Computed values

When CsLaTe2 in R3m (+2.4% uniaxial strain along [11-20], other dimensions held) is calculated with MACE-MPA-0+D3(BJ) (machine-learned potential), the strain energy is 3.521 meV/atom and the uniaxial stress σ (positive in tension) is 1.099 GPa. We ran PBEsol on OsSi$_4$P$_4$ in P1, no. 1 (+3% strain along the [010] axis, no transverse cell relaxation) and found that its strain energy is 11.59 meV/atom and its uniaxial stress σ (positive in tension) is 7.236 GPa. We ran MACE-MPA-0 (machine-learned potential) on Zn$_4$MgSeTe$_4$ in Imm2, no. 44 (under uniaxial strain of -2.4% in the [001] direction) and found that its strain energy is 1.581 meV/atom and its uniaxial stress σ (positive in tension) is -0.691 GPa. We ran r²SCAN+D3(BJ) on Bi$_3$AsSe$_6$ in R3m, no. 160 (under biaxial strain of -1% in the (0001) plane) and found that its strain energy is 1.651 meV/atom and its mean biaxial stress (tension positive) is -0.978 GPa. We ran PET-OMAD-S+D3(BJ) (machine-learned potential) on Zn$_4$BeSeTe$_4$ in Imm2, no. 44 (+1.5% (001) biaxial strain, out-of-plane dimension fixed) and found that its strain energy is 4.156 meV/atom and its mean biaxial stress (tension positive) is 1.756 GPa. When Ga4Se3S5 in P1 (-1.2% biaxial strain in the (001) plane) is calculated with r2SCAN, the strain energy is 1.186 meV/atom and the mean biaxial stress (tension positive) is -0.642 GPa. We ran PET-OMat-S (machine-learned potential) on CuCa$_2$O$_3$ in Immm, no. 71 (under uniaxial strain of -2% in the [100] direction) and found that its strain energy is 2.632 meV/atom and its uniaxial stress σ (positive in tension) is -3.355 GPa. When Ta$_2$O$_5$ in Cmmm, no. 65 (+2% (001) biaxial strain, out-of-plane dimension fixed) is calculated with LDA, the strain energy is 19.96 meV/atom and the mean biaxial stress (tension positive) is 11.24 GPa.